Simulation summary

Mo₂Ru₅W (Fmm2), Ru_Mo⁰, 32-atom host supercell
functional: GAM
density of states N(E) averaged over approximately EF ± 0.4 eV: 0.874 states/eV per atom

Hf₄InN₃ (P6₃/mmc), C_N (site 2 of 2), substituted fraction x = 1/18
functional: HSE12s
density of states N(E) averaged over approximately EF ± 0.4 eV: 0.193 states/eV per atom

Cu₂O₄Sc (C2/c)
functional: vdW-DF2
remark: doubtful: the cells may differ in a second way, such as a distortion that only some of them made, so their differences needn't come from the stated change
density of states N(E) averaged over approximately EF ± 0.4 eV: 0.393 states/eV per atom
spin polarisation near the Fermi level: 32.17 %
maximum spin magnetic moment on a single atom: 0.240 μ_B

CaP₂Pt₇Sb₂ (I4/mmm), In_Sb, substituted fraction x = 1/4
functional: r2SCAN+SOC
density of states N(E) averaged over approximately EF ± 0.4 eV: 0.343 states/eV per atom

C₃Nb₂Ta (C2/m)
functional: HSE
density of states N(E) averaged over approximately EF ± 0.4 eV: 0.280 states/eV per atom

Cu₂MgRh (P4/mmm)
functional: r2SCAN+SOC
density of states N(E) averaged over approximately EF ± 0.4 eV: 0.501 states/eV per atom

FeTa (Pm-3m), Nb_Ta, substituted fraction x = 1/16
functional: TM
density of states N(E) averaged over approximately EF ± 0.4 eV: 0.772 states/eV per atom
spin polarisation near the Fermi level: 61.43 %
total magnetic moment per cell: 15.02 μ_B
maximum spin magnetic moment on a single atom: 1.242 μ_B

GaMg₂O₆Pt (R3), V_Pt⁰, 40-atom host supercell
functional: vdW-DF3-opt2
density of states N(E) averaged over approximately EF ± 0.4 eV: 0.463 states/eV per atom

Al₄Rh₃Ru (Pmmm), V_Rh⁰ (site 2 of 2), 32-atom host supercell
functional: GGA-PBEsol
density of states N(E) averaged over approximately EF ± 0.4 eV: 0.243 states/eV per atom

C₂NbTa₂W (P3m1), Nb_W⁰, 24-atom host supercell
functional: rMS-RPBEl
density of states N(E) averaged over approximately EF ± 0.4 eV: 0.331 states/eV per atom

1T-NbS₂ (P-3m1)
functional: GFN1-xTB (tight binding)
remark: doubtful: it relaxed to a cell whose proportions differ from the given one's by over 8%
density of states N(E) averaged over approximately EF ± 0.4 eV: 0.945 states/eV per atom

HfMoN₆Nb₄ (R3), C_N (site 1 of 2), substituted fraction x = 1/24
functional: r²SCAN
density of states N(E) averaged over approximately EF ± 0.4 eV: 0.221 states/eV per atom

Ca₃Mg₄ (P6₃/m)
functional: r2SCAN-L
density of states N(E) averaged over approximately EF ± 0.4 eV: 0.780 states/eV per atom

Al₂Ti₃W (P4/mmm), V_W⁰, 24-atom host supercell
functional: HSE
density of states N(E) averaged over approximately EF ± 0.4 eV: 0.511 states/eV per atom

O₆ScSr₂Zr (P2₁/c), Sr_Sc⁰, 40-atom host supercell
functional: GGA-PBEsol
density of states N(E) averaged over approximately EF ± 0.4 eV: 0.856 states/eV per atom

Al₇RhRu₆ (P4/mmm)
functional: WC
density of states N(E) averaged over approximately EF ± 0.4 eV: 0.689 states/eV per atom

LaPt₂Zn₂ (I4/mmm)
functional: r2SCAN+D3(BJ)-ATM
density of states N(E) averaged over approximately EF ± 0.4 eV: 0.423 states/eV per atom

Ni₆S₂Si (I4mm), Ga_Si, substituted fraction x = 1/4
functional: HSE
remark: doubtful: the cells may differ in a second way, such as a distortion that only some of them made, so their differences needn't come from the stated change
density of states N(E) averaged over approximately EF ± 0.4 eV: 0.369 states/eV per atom

PdNiCuIn2 (P3m1), Ag substituting for Pd (next to 4 Cu, 4 In and 3 Ni), 25% Ag
functional: LDA
density of states N(E) averaged over approximately EF ± 0.4 eV: 0.470 states/eV per atom

Ge₃SiSn₂ (I-4m2), V_Ge⁰ (next to 4 Sn), 30-atom host supercell
functional: rev-vdW-DF2
density of states N(E) averaged over approximately EF ± 0.4 eV: 0.181 states/eV per atom

Ti5Al2N3 (R-3m), neutral Ti vacancy (site 1 of 3), 40-atom cell
functional: GGA-PBEsol
density of states N(E) averaged over approximately EF ± 0.4 eV: 0.442 states/eV per atom

AgAl₃Ta₂ (P6₃/mmc), Al_Ag⁰, 36-atom host supercell
functional: r²SCAN
density of states N(E) averaged over approximately EF ± 0.4 eV: 0.272 states/eV per atom

F₆ScW (Fm-3m), V_W⁰, 32-atom host supercell
functional: mBEEF
density of states N(E) averaged over approximately EF ± 0.4 eV: 0.668 states/eV per atom

NaPoSe₂ (I4₁/amd), V_Na⁰, 32-atom host supercell
functional: GGA-PBEsol
density of states N(E) averaged over approximately EF ± 0.4 eV: 0.206 states/eV per atom